compound, system, theory, remark, "defect formation energy at the lowest-energy site, q = +1 [eV]", "defect formation energy at the lowest-energy site (q = -1, only the hydride counted for q = -1) [eV]"
H interstitial in amorphous In-Ga-Zn-O (In:Ga:Zn = 4:2:3), "168-atom supercell, sample 4, EF at the CBM, referenced to ½H2", HSE06, a learned potential made the glass; not checked against measurements, -1.48, 0.61